Computed values

We ran hybrid DFT (HSE06) on Lu2HgO4 in P-3m1 (temperature: 300) and found that its lattice thermal conductivity in its best direction at 300 K by the Boltzmann equation in HSE06 is 5.67 W/(m K), its mean lattice thermal conductivity with one isotope of each element at 300 K by the Boltzmann equation in HSE06 is 5.46 W/(m K), its share of the heat-carrying phonons' scattering that is by four-phonon collisions at 300 K by the Boltzmann equation in HSE06 is 7.0 %, its free path beyond which half of the heat is carried at 300 K by the Boltzmann equation in HSE06 is 38.8 nm, its lattice thermal conductivity along a at 300 K by the Boltzmann equation in HSE06 is 5.32 W/(m K) and its lattice thermal conductivity along b at 300 K by the Boltzmann equation in HSE06 is 5.32 W/(m K).